Simulation summary

r2SCAN predicts that Ti on Ir's site in Ir (Fm-3m) (108-site supercell) has a magnetic moment on the Ti atom of 0.00 μB.
r2SCAN gives a Ti substitutional in Cu (Fm-3m) (supercell with 108 lattice sites) a magnetic moment on the Ti atom of 0.00 μB.